Computed values

amorphous mixed oxide of indium, gallium and zinc in the atomic proportions 1:3:2, O atom (bonded to 1 Ga and 3 Zn at 1.87 to 2.12 Å), pristine, quenched model 4 / DFT (r2SCAN) (remark: such values missed their lab check; a learned potential made the glass) / oxygen-17 quadrupolar coupling C_Q 1.78 MHz / EFG asymmetry parameter η 0.66
amorphous InZnO_x (In/Zn = 1/1), O atom (bonded to 3 In and 1 Zn; 2.66 Å from the defect) at interstitial H (charge -1; as a hydroxyl; nearest metals Zn at 2.2 Å, Zn at 2.4 Å, In at 2.6 Å, In at 2.6 Å and In at 2.7 Å) / DFT (r2SCAN) (remark: such values missed their lab check; a learned potential made the glass; metals trap two of the electrons, and in HSE06 such forms are almost never as stable as charge +1; includes a lasting rearrangement of the glass) / oxygen-17 quadrupolar coupling C_Q -1.58 MHz / EFG asymmetry parameter η 0.88
amorphous In-Ga-Zn oxide (In:Ga:Zn = 4:2:3), O atom (bonded to 2 In and 2 Zn; 3.49 Å from the defect) at an O vacancy (charge 0; the missing O was bonded to 3 In and 1 Zn; nearest metals In at 1.8 Å, Zn at 1.8 Å, In at 2.5 Å, In at 3.1 Å and Zn at 3.6 Å) / LAK on r2SCAN geometries (remark: such values missed their lab check; a learned potential made the glass) / oxygen-17 quadrupolar coupling C_Q -2.26 MHz
InGaZnO4 (amorphous, low density, 5.24 g/cm³), O atom (bonded to 1 In and 3 Zn; 3.28 Å from the defect) at interstitial H (charge -1; as a hydroxyl; nearest metals Zn at 2.7 Å, In at 2.8 Å, Ga at 2.8 Å, In at 3.0 Å and Zn at 3.1 Å) / HSE06 on r2SCAN geometries (remark: such values missed their lab check; a learned potential made the glass; metals trap two of the electrons, and in HSE06 such forms are almost never as stable as charge +1; includes a lasting rearrangement of the glass) / oxygen-17 quadrupolar coupling C_Q 2.17 MHz
amorphous mixed oxide of indium, gallium and zinc in the atomic proportions 2:2:1, O atom (bonded to 2 In and 1 Ga; 3.36 Å from the defect) at interstitial H (charge +1; as a hydroxyl; nearest metals In at 2.3 Å, Ga at 2.6 Å, In at 2.6 Å, In at 2.7 Å and Ga at 2.9 Å) / LAK on r2SCAN geometries (remark: such values missed their lab check; a learned potential made the glass) / oxygen-17 quadrupolar coupling C_Q 4.99 MHz
amorphous In-Ga oxide (In:Ga = 1:1), O atom (bonded to 1 In and 2 Ga; 3.76 Å from the defect) at interstitial H (charge -1; as a hydroxyl; nearest metals Ga at 2.4 Å, Ga at 2.5 Å, In at 2.7 Å, In at 2.7 Å and Ga at 2.7 Å) / DFT (r2SCAN) (remark: such values missed their lab check; a learned potential made the glass; metals trap two of the electrons, and in HSE06 such forms are almost never as stable as charge +1; includes a lasting rearrangement of the glass) / oxygen-17 quadrupolar coupling C_Q 6.43 MHz / EFG asymmetry parameter η 0.34
amorphous GaZnO_x (Ga/Zn = 1/1), O atom (bonded to 2 Ga and 1 Zn; 3.48 Å from the defect) at an O vacancy (charge +2; the missing O was bonded to 2 Ga and 2 Zn; nearest metals Ga at 1.8 Å, Ga at 2.4 Å, Zn at 2.5 Å, Zn at 2.8 Å and Zn at 2.8 Å) / HSE06 on r2SCAN geometries (remark: such values missed their lab check; a learned potential made the glass; includes a lasting rearrangement of the glass) / oxygen-17 quadrupolar coupling C_Q 4.58 MHz
amorphous mixed oxide of indium, gallium and zinc in the atomic proportions 2:1:1, O atom (bonded to 2 In and 1 Ga; to 3 In and 1 Ga without the defect; 3.38 Å from the defect) at interstitial H (charge -1; as a hydroxyl; nearest metals Zn at 2.5 Å, Zn at 2.6 Å, Ga at 2.7 Å, In at 2.8 Å and Ga at 3.0 Å) / DFT (r2SCAN) (remark: such values missed their lab check; a learned potential made the glass; the structure isn't a minimum in HSE06; metals trap two of the electrons, and in HSE06 such forms are almost never as stable as charge +1; includes a lasting rearrangement of the glass) / oxygen-17 quadrupolar coupling C_Q 4.08 MHz / EFG asymmetry parameter η 0.68